First-principles data

Formula; Case; Functional; N↑ − N↓ summed over all C atoms [electrons]; N↑ − N↓ summed over all P atoms [electrons]; N↑ − N↓ summed over all Si atoms [electrons]
beta-silicon carbide; V_{C}-P_{Si} complex, 3C polytype, charge +2, spin 1/2, about C3v symmetry; DD-PBE0 on HSE06 geometries; 0.33; 0.33; 0.34